crystal & system & theory & remark & result \\
\hline
dissociation of C$_3$F$_6$ into CF$_3$CCF$_2$ and F in the gas phase & parent molecule: hexafluoropropene & r²SCAN-D4//ωB97X-D3(BJ) & not checked against measurements & bond dissociation energy at 0 K 4.96 eV \\
bare Mo(110) & reaction IiPr → C9H15N2* + H* (by C-H scission; IiPr = 1,3-diisopropylimidazol-2-ylidene), 1.12 nm² cell & RPBE//r²SCAN+rVV10 & not checked against measurements & reaction energy (from the separated reactants to the adsorbed products, with the surface annealed) -1.26 eV \\